Compound & Symmetry & Case & Functional & Remark & Result \\
\hline
aluminum nitride AlN & - & Hf$_{Al}$-N$_{i}$ complex, charge +1, spin 1/2, about C1 symmetry, nucleus: Al with 4 N at 1.86 to 1.93 Å, 2.35 Å from the atom with the most spin & HSE06 & the isotropic part lacks core polarization & isotropic ²⁷Al HFCC 21.7 MHz; b(²⁷Al) = (A$_{∥}$ − A$_{iso}$)/2 4.51 MHz \\
zinc oxide ZnO & - & point defect Rh$_{Zn}$, charge +1, spin 1, about C3v symmetry, nucleus: Zn with 4 O at 1.96 to 1.97 Å, 3.34 Å from the atom with the most spin, mean of 6 alike & HSE06 & the isotropic part lacks core polarization & smallest-magnitude principal value of the ⁶⁷Zn hyperfine tensor 0.13 MHz; middle ⁶⁷Zn A-tensor principal value (ordered by magnitude) 0.94 MHz; zinc-67 hyperfine interaction along the principal axis of strongest coupling 1.69 MHz \\
magnesium zinc oxide MgZnO$_{2}$ & Pmc2$_{1}$, No. 26 & point defect C$_{Mg}$, an ordered alloy & r2SCAN & - & net atomic charge of C from Bader analysis, defect charge state +2 1.95 e; net atomic charge of C from Bader analysis, defect charge state 0 1.22 e \\
tungsten nitride W$_{2}$N & I4$_{1}$/amd, No. 141 & freestanding [100]-oriented nanowire, 0.8 nm in diameter,, 18 atoms per repeat, as W12N6 & RPBE on rescaled r2SCAN geometries & this method missed its lab check on elements' work functions; partly reconstructed from the ideal cut & Φ 4.01 eV \\
H interstitial adjacent to the In-terminated InP(001)/HfO$_{2}$ interface & - & 1.3 Å into the InP from interface 2, the lower cation-terminated (001) face of InP against HfO2, bonded to 1 O at charge +1, bonded to 1 Hf + 1 In at charge -1 & HSE06 & one site in one model; its depth differs with its charge; this method missed its lab check & effective correlation energy U (negative for negative-U behavior), charge state 0 -2.49 eV \\
net reaction WCl6 (gas) + 2 (CH3)2NNH2 (gas) ⟶ W (solid) + 2 CH3NCH2 (gas) + N2 (gas) + 6 HCl (gas) & - & - & optB88-vdW//rev-vdW-DF2 & this method missed its lab check, putting depositions too far uphill & ΔE$_{rxn}$ (electronic) 2.57 eV; Gibbs reaction energy at 200 °C, all gases at 1 bar each -2.47 eV; Gibbs reaction energy at 300 °C, all gases at 1 bar each -3.35 eV; Gibbs reaction energy at 400 °C, all gases at 1 bar each -4.24 eV \\
amorphous gallium-zinc oxide (2:1 Ga:Zn) & - & O atom (bonded to 2 Ga and 1 Zn; 3.08 Å from the defect) at an O vacancy (charge 0; the missing O was bonded to 3 Ga; nearest metals Ga at 1.4 Å, Ga at 1.9 Å, Ga at 2.7 Å, Zn at 3.2 Å and Ga at 3.5 Å) & r2SCAN & not checked against measurements; a learned potential made the glass; with the core hole its sign may differ & O 1s BE shift (initial state only) vs. mean O BE of the defect-free film -0.40 eV; initial-state O 1s core-level binding energy shift relative to the same atom in the defect-free structure -0.50 eV \\
hydroxylated α-Al$_{2}$O$_{3}$(1$\bar{1}$02) surface with 4.1 terminal and 4.1 bridging OH groups per nm² & - & band of the Al-O stretch of O bonded to three Al and Hf (mixed with the Al-O stretch of OH bonded to Al; one mode per cell) at the reacting site after the step O-H* + HfCl4 → O-HfCl3* + HCl, 1.2 nm² cell & r2SCAN+rVV10 & not checked against measurements; the product may have lower forms; less sure, as it couples to atoms that were held & infrared intensity per cell for polarization perpendicular to the surface 56 km/mol \\
gallium nitride GaN & - & point defect Cd$_{Ga}$, charge 0, spin 1/2, about Cs symmetry, nucleus: N with 3 Ga at 1.90 to 1.92 Å and 1 Cd at 2.14 Å, 3.56 Å from the atom with the most spin, mean of 2 alike & HSE06 & - & p-projected spin magnetization within the atom's PAW sphere 0.040 electrons \\
amorphous 10:1:1 indium-gallium-zinc oxide & - & O atom (of a hydroxyl; neighbours In at 2.14 Å (which has 5 O), In at 2.20 Å (6 O); H at 0.977 Å; 0.98 Å from the defect) at interstitial H (charge +1; as a hydroxyl; nearest metals In at 2.6 Å, Ga at 2.7 Å, In at 2.7 Å, In at 3.3 Å and In at 3.4 Å), 1 eV broadening, energy scale calibrated to ZnO's measured peak & LAK with a full core hole on r2SCAN geometries & not checked against measurements; a learned potential made the glass; includes a lasting rearrangement of the glass & O K-edge absorption cross section at the 1st of 3 peaks 1.35 Mb; X-ray absorption cross-section σ at the 2nd of 3 O K-edge peaks 1.02 Mb; maximum cross-section of the 3rd of 3 peaks in the O K-edge absorption spectrum 0.35 Mb \\
the reaction CH3C(CH2)CH2* → CH3C(CH)CH2* + H* on Al/Cu-terminated θ-CuAl2(101) & - & - & rev-vdW-DF2 & this method missed its lab check; the surface itself rearranges & activation energy (E$_{a}$) relative to the adsorbed reactant state 1.19 eV \\
BP (F-43m) with Se on 6.25% of the P sites (2.7×10²¹ cm⁻³) & - & periodic array of neutral dopants, at the undoped r2SCAN lattice, no spin-orbit coupling & HSE06 on r2SCAN geometries & this method missed its lab check & optical mass for the same number of electrons added to the frozen bands of the undoped host 0.433 m_e; unscreened plasmon energy of the undoped host at matched electron density in the rigid-band approximation (RBA) 2.92 eV \\